DFT results

crystal; case; functional; remark; harmonic wavenumber (intensity-weighted mean) [cm-1]; anharmonic wavenumber (Morse estimate) [cm-1]; harmonic wavenumber with D in place of H [cm-1]
(101) surface of α-cristobalite SiO₂ with 4.9 Q³ silanols/nm²; band of the symmetric C-H stretch of CH3 bonded to Si (2 modes per cell) at the reacting site after the step O-H* + SiMe3(NEt2) → O-SiMe2(NEt2)* + CH4, slab model with a cell area of 1.6 nm²; r2SCAN+rVV10; "such values missed their lab check in r2SCAN+rVV10; the product may have lower forms"; 3018; 2892; 2168